| Crystal | Space group | Theory | Remark | Calculated band gap [eV] | experimental value |
|---|---|---|---|---|---|
| Ti3Mg4O10 | Pbca, No. 61 | hybrid DFT (HSE06) | - | 4.22 | - |
| GaTb3O6 | Cmc2_1, No. 36 | r²SCANh | 4f levels left out | 5.19 | - |
| Dy3Se2 | R-3m, No. 166 | r²SCAN+rVV10 | 4f levels left out | 0.00 | - |
| MgCa3Te4 | Cmmm, No. 65 | DD-r²SCANH with spin-orbit coupling | - | 2.52 | - |
| NiBiIO6 | P-31c, No. 163 | hybrid DFT (HSE06) | - | 2.99 | - |
| La5C2I9 | P-1, No. 2 | G0W0 with spin-orbit coupling | - | 2.43 | - |
| Ga2Si4O11 | P1, No. 1 | r²SCAN+rVV10 | - | 4.34 | - |
| ordered ZnTe0.25S0.75 | R3m, No. 160 | hybrid DFT (HSE06) | - | 1.19 | - |
| HfHg3Te2Cl6 | P2_1/c, No. 14 | hybrid DFT (HSE06) | - | 3.84 | - |
| Cu5VO6(AsO4) | P21/c | r²SCAN+U | - | 1.50 | - |
| Sb4Te2Se | R-3m, No. 166 | r²SCAN+rVV10 | - | 0.00 | - |
| CrVO4-type InPO4 | Cmcm | B3LYP | - | 4.53 | band gap = 3.8 eV |
| zinc blende ZnS | - | an optimally tuned hybrid with spin-orbit coupling | - | 4.03 | band gap = 3.67 eV (zinc-blende, 298 K, direct, optical absorption) |
| ReScSi | Pnma, No. 62 | DFT (r2SCAN) | - | 0.00 | - |
| IrBa6O2 | C2/m, No. 12 | DFT (r2SCAN) | - | 0.00 | - |
| V2DyRb3O8 | P-3m1, No. 164 | hybrid DFT (HSE06) | 4f levels left out | 4.98 | - |
| PdTeICl | P-1, No. 2 | hybrid DFT (HSE06) | - | 0.67 | - |
| BiK3O3 | P2_13, No. 198 | DD-r²SCANH with spin-orbit coupling | - | 5.86 | - |
| BiCuTe2 | Pnma | hybrid DFT (HSE06) | - | 0.71 | - |
| MnMgAg2O4 | P2/c, No. 13 | hybrid DFT (HSE06) | - | 2.17 | - |
| wurtzite GaAs | P6_3mc, No. 186 | G0W0 with spin-orbit coupling | - | 1.35 | GaAs (phase not stated): band gap = 1.42 eV (298 K, direct, intrinsic) |
| GaCdCuS3 | C222_1, No. 20 | hybrid DFT (HSE06) | - | 1.89 | - |
| Al14Sr12O33 | I-4, No. 82 | r²SCAN+rVV10 | - | 1.79 | - |
| CrLiBr4 | P2/m, No. 10 | hybrid DFT (HSE06) | - | 2.34 | - |
| Zn2SrO3 | Immm, No. 71 | r²SCAN0 | - | 4.15 | - |
| CuLaTeS | P2_1/c, No. 14 | hybrid DFT (HSE06) | - | 1.04 | - |
| PbBaCl2F2 | P4mm, No. 99 | hybrid DFT (HSE06) | - | 5.10 | - |
| chalcopyrite SnZnAs2 | - | DD-RSH-CAM with spin-orbit coupling | - | 0.76 | band gap = 0.7 eV |
| CdRuY2 | P4/mmm, No. 123 | r²SCAN+rVV10 | - | 0.00 | - |
| Gd2NiAs2 | P63/mmc | DFT (r2SCAN) | - | 0.00 | - |
| Zn2CdMg2Se5 | Cmc2_1, No. 36 | hybrid DFT (HSE06) | - | 2.77 | - |
| MoNb3S8 | Pm, No. 6 | optB86b-vdW | - | 0.00 | - |